Simulation summary

Task: estimate the r²SCAN result for Sr2Bi2Te5 (strontium bismuth telluride) in No. 164 (temperature: 600, carriers: electrons, doping: 19).
Answer: ratio of the maximum n-type power factor along the best axis to the worst-axis power factor at the same carrier concentration (AMSET, 600 K) 5.8, peak n-type ZT at 600 K with an assumed lattice thermal conductivity 0.11, electron deformation potential 3.2 eV and ion-clamped dielectric constant passed to AMSET 11.8

Q: What does r²SCAN give for kesterite Cu2BeSnSe4 (temperature: 600, carriers: electrons, doping: 19)?
A: The ratio of the maximum n-type power factor along the best axis to the worst-axis power factor at the same carrier concentration (AMSET, 600 K) is 1.6, the electron deformation potential is 4.5 eV, the ion-clamped dielectric constant passed to AMSET is 11.0, the ε_s (AMSET input) is 13.3 and the effective polar-optical-phonon (POP) energy is 28 meV.

Q: What does r²SCAN give for Cu2ZrSe3 in C2/m (temperature: 600, carriers: electrons, doping: 19)?
A: The ratio of the maximum n-type power factor along the best axis to the worst-axis power factor at the same carrier concentration (AMSET, 600 K) is 22.7, the peak n-type ZT at 600 K with an assumed lattice thermal conductivity is 0.56, the electron deformation potential is 1.4 eV and the ion-clamped dielectric constant passed to AMSET is 10.8.

Q: What does r²SCAN give for Sc2SeS2 in No. 71 (temperature: 600, carriers: electrons, doping: 19)?
A: The ratio of the maximum n-type power factor along the best axis to the worst-axis power factor at the same carrier concentration (AMSET, 600 K) is 1.9, the peak n-type ZT at 600 K with an assumed lattice thermal conductivity is 0.44, the electron deformation potential is 3.2 eV, the ion-clamped dielectric constant passed to AMSET is 7.6, the ε_s (AMSET input) is 18.4 and the effective polar-optical-phonon (POP) energy is 43 meV.

Q: What does r²SCAN give for chalcopyrite magnesium silicon arsenide in No. 122 (temperature: 600, carriers: electrons, doping: 19)?
A: The ratio of the maximum n-type power factor along the best axis to the worst-axis power factor at the same carrier concentration (AMSET, 600 K) is 1.3, the peak n-type ZT at 600 K with an assumed lattice thermal conductivity is 0.48, the electron deformation potential is 2.7 eV and the ion-clamped dielectric constant passed to AMSET is 8.7.

Q: What does r²SCAN give for Ca5In2Sb6 (calcium indium antimonide) in No. 55 (temperature: 600, carriers: electrons, doping: 19)?
A: The ratio of the maximum n-type power factor along the best axis to the worst-axis power factor at the same carrier concentration (AMSET, 600 K) is 6.0, the peak n-type ZT at 600 K with an assumed lattice thermal conductivity is 0.47, the electron deformation potential is 2.0 eV and the ion-clamped dielectric constant passed to AMSET is 12.9.